Simulation summary

| formula | symmetry | method | result |
|---|---|---|---|
| Ti$_{2}$CrPt | P4/mmm, No. 123 | DFT (r2SCAN) | reflectance (450 nm) 54 %; reflectance (550 nm) 53 %; reflectance (633 nm) 55 %; reflectance (650 nm) 56 % |
| Ca2Ni4Ge3Si | P-4m2 | DFT (r2SCAN) | plasma frequency 5.01 eV; rms Fermi velocity 5.55 ×10⁵ m/s; resistivity times mean free path 11.2 ×10⁻¹⁶ Ω m²; lowest plasma frequency 3.75 eV; highest plasma frequency 5.53 eV; resistivity times mean free path along best axis 8.68 ×10⁻¹⁶ Ω m² |
| C13H10CuN2O6 | P-1 | hybrid DFT (HSE06) | sizes of the largest moments within atomic spheres (Cu) 0.73 μB |
| Ba2CaCuMn2F14 | C2/c | r²SCAN+U | effective density of valence states at 300 K 9.6e+20 per cm³; distance to the next valence band of its spin 0.00 eV; distance to the valence top of the other spin 0.79 eV |